Calculated properties

[Boltzmann equation in PBEsol] RbK2InAs2 (space group Ibam), temperature: 300: directionally averaged lattice thermal conductivity κl at room temperature from the phonon BTE with PBEsol force constants = 0.50 W/mK, PBEsol Boltzmann-transport lattice thermal conductivity κl along the lowest-κ direction at room temperature = 0.46 W/mK, PBEsol-BTE phonon thermal conductivity anisotropy factor (maximum/minimum) at room temperature = 1.17, average fractional linewidth Γ/ω at room temperature from the phonon BTE with PBEsol force constants = 6.50 %, interband tunnelling share of κ_lat at room temperature (Boltzmann equation, PBEsol functional) = 30.00 %
[Boltzmann equation in PBEsol] spinel Rh2MgO4, temperature: 300: directionally averaged lattice thermal conductivity κl at room temperature from the phonon BTE with PBEsol force constants = 45.56 W/mK, PBEsol Boltzmann-transport lattice thermal conductivity κl along the lowest-κ direction at room temperature = 45.56 W/mK, PBEsol-BTE phonon thermal conductivity anisotropy factor (maximum/minimum) at room temperature = 1.00, average fractional linewidth Γ/ω at room temperature from the phonon BTE with PBEsol force constants = 0.55 %, interband tunnelling share of κ_lat at room temperature (Boltzmann equation, PBEsol functional) = 0.85 %
[Boltzmann equation in PBEsol] AuBeCuSiTe4 (space group I-4), temperature: 300: directionally averaged lattice thermal conductivity κl at room temperature from the phonon BTE with PBEsol force constants = 2.44 W/mK, PBEsol Boltzmann-transport lattice thermal conductivity κl along the lowest-κ direction at room temperature = 1.94 W/mK, PBEsol-BTE phonon thermal conductivity anisotropy factor (maximum/minimum) at room temperature = 1.39, average fractional linewidth Γ/ω at room temperature from the phonon BTE with PBEsol force constants = 1.89 %, interband tunnelling share of κ_lat at room temperature (Boltzmann equation, PBEsol functional) = 2.44 %
[Boltzmann equation in PBEsol] Cr2O3 (chromia) (space group R-3c), temperature: 300, grain: 20 (remark: without scattering by spins): directionally averaged lattice thermal conductivity κl at room temperature from the phonon BTE with PBEsol force constants = 33.84 W/mK, PBEsol Boltzmann-transport lattice thermal conductivity κl along the lowest-κ direction at room temperature = 27.84 W/mK, PBEsol-BTE phonon thermal conductivity anisotropy factor (maximum/minimum) at room temperature = 1.65, PBEsol mean LTC in 20 nm grains at room temperature from Boltzmann transport theory = 10.34 W/mK [measured: thermal conductivity 0.04 W/(cm K) (solid near its melting point)]